Calculations on CuAgP$_{4}$ (space group P2$_{1}$) with the study of doping limits (r2SCAN, against HSE06's band edges) yield an E$_{pin}$(p-type) − E$_{VBM}$ of -0.94 eV and an E$_{C}$ − E$_{F}$ at the n-type doping limit of 0.51 eV.
With the study of doping limits (r2SCAN, against HSE06's band edges), we obtain for Zn$_{3}$Be$_{2}$S$_{5}$ (space group Cm) an E$_{pin}$(p-type) − E$_{VBM}$ of -0.28 eV and an E$_{C}$ − E$_{F}$ at the n-type doping limit of 0.78 eV.
With the study of doping limits (r2SCAN+rVV10, against HSE06's band edges), we obtain for In$_{7}$GaSe$_{8}$ (space group R3m) an E$_{pin}$(p-type) − E$_{VBM}$ of -0.43 eV.
Calculations on delafossite copper aluminum oxide (space group R$\bar{3}$m) with the study of doping limits (r2SCAN, against HSE06's band edges) yield an E$_{pin}$(p-type) − E$_{VBM}$ of -1.52 eV and an E$_{C}$ − E$_{F}$ at the n-type doping limit of 1.29 eV.
With the study of doping limits (r2SCAN+rVV10, against HSE06's band edges), we obtain for RbRhTe2 (space group R-3m) an E$_{pin}$(p-type) − E$_{VBM}$ of -0.65 eV and an E$_{C}$ − E$_{F}$ at the n-type doping limit of 0.65 eV.